Calculated properties

[r²SCAN+D3(BJ)] CdHg₃S₂SeTe in Amm2 (remark: doubtful: it includes the strain energy of another functional's geometry): energy of mixing from Cd4S2SeTe and Hg4S2SeTe in the Amm2 structure = 10.07 meV/atom